When an O atom (bonded to 1 In, 1 Ga and 1 Zn; 3.87 Å from the defect) at interstitial H (charge -1; as H on metal; nearest metals In at 1.8 Å, In at 2.9 Å, Zn at 3.3 Å, In at 3.4 Å and Zn at 3.5 Å) in amorphous InGaZnO4 of low density (5.24 g/cm³) is calculated with LAK on r2SCAN geometries (remark: such values missed their lab check; a learned potential made the glass; usually not the lowest form at this charge), the nuclear quadrupole coupling constant C_Q of ¹⁷O is 3.22 MHz.
We ran optB88-vdW//r2SCAN+rVV10 on the reaction OH* + HCOOH → O2CH* + H2O on methylated amorphous SiO2 with 2.8 Si-CH3/nm² and 1.4 OH/nm² (model of SiOCH) (lateral cell area: 1.45 nm²) (remark: r2SCAN+rVV10 missed its lab check on barriers; one patch of a glass that a learned potential made; the saddle covers only part of the step; the slab may have a lower form) and found that its Ea from the adsorbed state is 1.03 eV and its saddle-point energy relative to the isolated reactants is 0.18 eV.